crystal  space group  system  functional  remark  top zone-centre optical mode [cm⁻¹]
monoclinic SiSn  Cm, monoclinic  -  r²SCAN  without LO-TO splitting  458
tetragonal HgSb4Sn2Zn  I-4, tetragonal  [110]–[001] shear strain: +3%  PBEsol  without LO-TO splitting  188
orthorhombic SnTe  Pnma, orthorhombic  under biaxial strain of -2% in the (100) plane  r²SCAN+rVV10  without LO-TO splitting  143
ZrV3Ru4  P4/mmm  -  PBEsol  without LO-TO splitting  271